First-principles data

tetragonal Pt₂Si, Cd atom occupying a Si lattice site, 1 in 8
functional: HISS
remark: doubtful: the cell's symmetry or starting geometry may have kept it from a lower structure
density of states within about 0.4 eV of the Fermi level: 0.247 states/eV per atom

Heusler Co₂FeGe (Fm3̄m, #225), Cd atom occupying a Co lattice site, 1 in 16
functional: r²SCAN
density of states within about 0.4 eV of the Fermi level: 0.313 states/eV per atom
spin polarisation near the Fermi level: -5.33 %
net spin moment of the cell: 47 μB
largest spin moment on one atom: 3.173 μB